tetragonal TiV2(110) surface in I4/mmm, thickness t = 10.7 Å | PBEsol | electron work function 4.67 eV
L12 Pt3Sn | vdW-DF3-opt2 | mean density of states in a window of roughly ±0.4 eV centred on EF 0.341 states/eV per atom
Mg2Cd2S3Te in R3m, neutral Te vacancy, 32-atom cell, from the pure elements | HSE06 (remark: doubtful: it includes the strain energy of another functional's geometry) | defect formation enthalpy ΔHf 3.21 eV
trigonal Pd6Ge2As in P31m, lead dopant on a germanium site, on 1 of 12 sublattice sites | PBEsol | substitution energy E_sub 1.14 eV